First-principles data

Al3InZn2O8 [R-3m], Ge at the In position (GeIn), on 1 of 4 sublattice sites by r²SCAN+rVV10 -> calculated largest spacing between adjacent energy levels near the Fermi level 3.362 eV, calculated gap between the highest occupied and lowest unoccupied levels 0.000 eV
CuGe2As3 [Imm2] by DFT-PBEsol -> calculated VBM–CBM gap 0.00 eV
epsilon-InSe [P-6m2], Rh substituting for In (site 2 of 2), 1 in 16 by rVV10 (remark: doubtful) -> total spin magnetic moment of the cell 0.221 Bohr magnetons, highest spin moment of any atom 0.121 Bohr magnetons
In3PdCa3Ge2 [P-62m], (10-10) face, 18.9 Å slab by DFT-PBEsol (remark: doubtful) -> mean density of states in a window of roughly ±0.2 eV centred on EF 0.443 states/eV per atom
Al2In3NP4 [Cm], neutral native In interstitial (In_i), 30 atoms per supercell, pure elements as reference by r²SCAN+D3(BJ) (remark: doubtful: it includes the strain energy of another functional's geometry) -> formation energy E_f 3.29 eV
Ni4Rh3, (001) film, t_film ≈ 12 Å, surface ∥ parent {100}_cubic, outermost Rh → Ru by DFT-PBEsol (remark: doubtful) -> mean density of states in a window of roughly ±0.2 eV centred on EF 1.673 states/eV per atom, highest spin moment of any atom 0.672 Bohr magnetons
Cd3BeTe4 [I-42m], (100) face, 9.4 Å slab by WC (remark: doubtful: it includes the strain energy of another functional's geometry) -> specific surface energy 0.84 J/m²
beta-V2O5, Ni at the vanadium position (Ni_V) (4-fold site), on 1 of 8 sublattice sites by BEEF-vdW (remark: doubtful: it relaxed to a cell whose proportions differ from the given one's by over 8%) -> calculated largest spacing between adjacent energy levels near the Fermi level 0.403 eV, calculated gap between the highest occupied and lowest unoccupied levels 0.403 eV; vs expt.: undoped V2O5 (Pmmn): band gap = 2.1 eV
KLaFe2O6 [P4/mmm], neutral K-on-La antisite, 40-atom cell, from the pure elements by DFT-r2SCAN (remark: doubtful) -> formation energy E_f 7.94 eV
Al2Ru3Mo [P4/mmm], (110) face, 4.2 Å slab by DFT-PBEsol -> mean density of states in a window of roughly ±0.2 eV centred on EF 1.240 states/eV per atom
InCdSbSe, (11-20) film, ~9 Å thick, indexed on the ordered crystal's axes, outermost Sb replaced by P by HISS+SOC -> calculated VBM–CBM gap 1.91 eV
In3Pd2 [P4/mbm], (100) face, 10.9 Å slab by DFT-HSE06 -> mean density of states in a window of roughly ±0.2 eV centred on EF 0.353 states/eV per atom
Zr5P2S4 [R-3m], neutral vacant Zr site (VZr) (site 2 of 3), cell size N_atoms = 33 by r²SCAN+D3(BJ) -> mean outward NN displacement Δr around the defect -0.058 Å, largest displacement of a host atom 0.132 Å
Al4Ba7Ge9 [Fmm2], neutral vacant Ge site (VGe) (site 2 of 5), 40 atoms per supercell, pure elements as reference by DFT-HSE06 (remark: doubtful: it includes the strain energy of another functional's geometry) -> formation energy E_f 1.58 eV
Sc2TeSe [P63/mmc] by DFT-r2SCAN -> mean density of states in a window of roughly ±0.4 eV centred on EF 0.464 states/eV per atom
Zn2Mg2STe3 [Pm] by PBEsol+D3(BJ) -> calculated largest spacing between adjacent energy levels near the Fermi level 1.374 eV, calculated gap between the highest occupied and lowest unoccupied levels 1.374 eV